| Formula | Symmetry | Theory | Lowest zone-centre optic mode frequency (negative when imaginary) [cm^-1] |
|---|---|---|---|
| LiPd | P-6m2 | GGA-PBE | 193.3 |